Computed values

The reaction C4H9S* → C4H8 + SH* at a full inhibitor layer of butanethiol (bound by BuSH + NH2* → C4H9S* + NH3; 3.4 per nm²) on Si(100)-(2×1), with one NH2 and one H on each dimer, and every NH2 on the same side of the row (1.18 nm² cell) was studied in transition-state theory on optB88-vdW//r2SCAN+rVV10 (remark: r2SCAN+rVV10 missed its lab check on layers' densities and losses), where its log10 of the site-normalized net reaction rate in s⁻¹ at 150 °C, with competing channels neglected equals -11.7, its log10 of the site-normalized net reaction rate in s⁻¹ at 250 °C, with competing channels neglected equals -6.7, its log10 of the site-normalized net reaction rate in s⁻¹ at 350 °C, with competing channels neglected equals -3.2 and its log10 of the site-normalized net reaction rate in s⁻¹ at 450 °C, with competing channels neglected equals -0.7.

CaCu₂Sn₂ (C2/m, #12) (r2SCAN-relaxed structure, b < c < a) was studied in LAK, where its ρλ product (constant mean free path, from the direction-averaged conductivity) equals 14.9 ×10⁻¹⁶ Ω m².

A Zn atom (bonded to 4 O; 2.66 Å from the defect) at an O vacancy (charge +2; the missing O was bonded to 1 In and 3 Zn; nearest metals Zn at 2.1 Å, In at 2.2 Å, Zn at 2.7 Å, Zn at 2.8 Å and Ga at 3.3 Å) in low-density non-crystalline InGaZnO₄ (mass density 5.53 g/cm³) was studied in LAK on r2SCAN geometries (remark: such values missed their lab check; a learned potential made the glass), where its ⁶⁷Zn quadrupolar coupling constant C_Q equals 32.7 MHz.

Within transition-state theory on rev-vdW-DF2//r2SCAN+rVV10, the reaction HfCp(NMe2)3 → C11H22HfN3* + H* (by C-H scission; HfCp(NMe2)3 = (cyclopentadienyl)tris(dimethylamido)hafnium) at a full inhibitor layer of 1,3-dimethylimidazol-2-ylidene (bound by IMe → C5H7N2* + ½ H2; 3.4 per nm²), less one molecule per cell, on clean (110) surface of tungsten (at a gas pressure of 10 Pa, in a 1.48 nm² simulation cell) (remark: not checked against measurements; with estimated vibrations) is found to have a log kb (base 10, backward reaction, s⁻¹) at 250 °C of 3.0 and a log10 of the reaction probability per impingement at T = 250 °C of -6.2.